Computed values

Formula & Symmetry & Case & Method & Remark & Binding energy to the dislocation (positive = attractive) for a mid-gap Fermi level, charge state 0 at the core and -1 in the bulk [eV] & E$_b$ to the dislocation (q = 0, E$_b$ > 0 attractive) [eV] & E$_b$ to the dislocation (q = -1, E$_b$ > 0 attractive) [eV] \\
\hline
SiC & F-43m & Fe on Si's site at the C core of the 90° Shockley partial, Burgers vector 1/6⟨112⟩, line along ⟨110⟩, glide plane (111), core structure: glide set, with the double-period reconstruction, one defect per 12.3 Å of line & DFT (r2SCAN) & this method missed its lab check in Si & 1.39 & 1.32 & 0.85 \\